{"formula": "NbAl", "sg": "Cmmm", "xc": "DFT (r2SCAN)", "density [g/cm³]": 5.978, "mean distance to the nearest neighbour [Å]": 2.818, "lattice constant a [Å]": 3.733, "lattice constant b [Å]": 4.224, "lattice constant c [Å]": 4.224, "mean distance from the Nb site to its 14 nearest neighbours [Å]": 2.997}